First-principles data

Ni2ZnGa (P4/mmm, no. 123); r2SCAN; calculated electronic band gap 0.00 eV
HfSnS2Se2, sheet; HSE06 (remark: doubtful: the step to a band edge, which was taken from another method's bands, may not hold here); calculated electronic band gap 0.00 eV